Simulation summary

Crystal & System & Method & Remark & Result \\
\hline
zinc monoxide & Nb substituting for Zn, charge +3, atom: Zn with 3 O at 1.90 Å, 5.4 Å from the defect & HSE06 ΔSCF on r²SCAN geometries & such values missed their lab check, which had only other elements & core-level Zn 2p binding-energy shift (relative to the perfect crystal) 1.72 eV \\
O vacancy with added N near the amorphous SiO$_2$/amorphous InGaZnO$_4$ interface & 0.7 Å into the amorphous InGaZnO4 from interface 2 & HISS & one site in one model; a metastable level in HSE06; the same calculation in HSE06 missed its lab check & transition level above valence band of amorphous InGaZnO4 (+1/0) 2.42 eV; transition level above valence band of amorphous InGaZnO4 (0/-1) 2.50 eV \\
the reaction Ti(CH3CH(CH3)O)4(g) + 3/2 [AlCl3]2(g) + 5/2 H2(g) → Al3Ti(s) + 4 CH3C(CH3)O(g) + 9 HCl(g) & - & RPBE//rev-vdW-DF2 & this method missed its lab check, putting depositions too far uphill & electronic reaction energy 14.44 eV; reaction free energy with each gas at 1 bar (200 °C) 7.84 eV; reaction free energy with each gas at 1 bar (300 °C) 6.62 eV; reaction free energy with each gas at 1 bar (400 °C) 5.41 eV \\
perovskite phase of SrSnO$_3$ & (001) film at +1% biaxial strain, space group Pnma, pseudocubic axes a ≤ b & PBEsol on r²SCAN+rVV10 geometries & not checked against measurements & mean Born effective charge of Sr along a 2.55 e; mean Born effective charge of Sr along b 2.55 e; mean Born effective charge of Sr along c 2.48 e; mean Born effective charge of Sn along a 4.31 e; mean Born effective charge of Sn along b 4.31 e; mean Born effective charge of Sn along c 4.26 e \\
the gas-phase dissociative electron attachment e⁻ + CF2BrI → CF2I + Br⁻ & - & B2GP-PLYP-D3(BJ)//ωB97X-D3(BJ) & not checked against measurements & thermochemical threshold energy at 0 K -0.63 eV \\
amorphous In-Ga-Zn oxide (In:Ga:Zn = 1:1:2) & Zn atom (bonded to 4 O at 1.96 to 2.15 Å), defect-free, quenched sample 2 & r²SCAN with semicore states & such values missed their lab check; a learned potential made the glass & quadrupole coupling C_Q of ⁶⁷Zn 19.6 MHz \\
atomic Cl adsorbed on AlN(0001), with NH2 on three in four of the top Al atoms and NH3 on the rest & coverage 1.00 per nm² & r²SCAN+rVV10 & the slab has an unscreened polarization field & net Bader charge on the adsorbate -0.50 e; vacuum level shift on adsorption 1.28 eV; magnitude of the adsorbate's Hirshfeld spin moment 0.42 μB \\
Gd on the Hf sublattice at the 180° domain boundary on (100) in polar orthorhombic HfO$_2$ (Pca2_1, No. 29) & with the tetragonal pattern reversed and the polar layers in register, charge -1, defect at (0, 0, 0) of the non-polar parent's cell, one defect per 51 Å² of wall, wall moving with oxygen crossing the cation plane & PBEsol on r²SCAN+rVV10 geometries & not checked against measurements; uncorrected for its images' field, which can attract the wall & barrier for the wall to step through the defect (easier direction) 0.032 eV; barrier for the wall to step through the defect (harder direction) 0.227 eV; highest overall climb for the wall to pass the defect (easier direction) 0.326 eV; highest overall climb for the wall to pass the defect (harder direction) 0.332 eV \\